First-principles data

[r²SCAN] Ag₃Pt₄Sn in I4/mmm: cell volume per atom = 16 Å^3/atom
[SCAN+rVV10] Hf2Ti2Al3 in P6/mmm, +1.5% uniaxial strain along [1-100]: cell volume per atom = 17 Å^3/atom
[r2SCAN+rVV10] Se₅TeTi₂Zr in P3m1, biaxially strained by -3% in the (0001) plane: cell volume per atom = 23 Å^3/atom
[PET-OMat-S (machine-learned potential)] As₃B₂Ga₃N₃Sb in P31m: cell volume per atom = 15 Å^3/atom